First-principles data

crystal; system; theory; remark; shortest Mo–O bond [Å]; largest bonded Mo–O distance [Å]; length of the shortest molybdenum–molybdenum bond [Å]; max. Mo-Mo bond distance [Å]; Mo(surface)-O(adsorbate) bond distance [Å]
p(2×1)-O/Mo(110) (0.5 ML, threefold hollow); "surface Mo atom (bonded to 2 O and 10 Mo, and to O of the adsorbate; 1.1 Å below the adsorbate-free surface's top heavy atom) beside the adsorbed product of the step MoO2Cl2 → MoO2Cl* + Cl*, 0.89 nm⁻² coverage"; r2SCAN+rVV10; the product may have lower forms; 2.02; 2.18; 2.58; 3.24; 2.27